DFT results

* Sn5BiSb4 (I4/mmm): r2SCAN+rVV10 E_f 0.0 eV/atom